4H-SiC (P63mc), interstitial C | r2SCAN with HSE06 band edges | ε(-1/-2) − E<sub>v</sub>: 2.84 eV | E<sub>c</sub> − ε(-1/-2): 0.30 eV